Calculations on Al4 As3 Sb1 [Pmm2] (+1% biaxial strain in the (001) plane) with r2SCAN yield a lowest optical phonon at the zone centre (negative if imaginary) of 75.21 cm⁻¹, a mean lattice thermal conductivity at 300 K of 49.95 W/(m K) and a mean lattice thermal conductivity at 300 K with a single isotope of each element of 50.87 W/(m K).
With r2SCAN, we obtain for Ca2 Cu2 In1 [Immm] a lowest optical phonon at the zone centre (negative if imaginary) of 90.33 cm⁻¹.
Calculations on Au2 Ge1 La1 Si1 [I4mm] with SevenNet-l3i5 (machine-learned potential) yield a shear modulus (Hill average) of 22.58 GPa, a Young's modulus (Hill average) of 62.71 GPa, an elastic constant C11 of 129.1 GPa, an elastic constant C12 of 62.10 GPa, an elastic constant C13 of 85.32 GPa and an elastic constant C33 of 123.3 GPa.
Calculations on LiSnBi [R-3m] with mBEEF yield a formation energy of -0.2 eV/atom.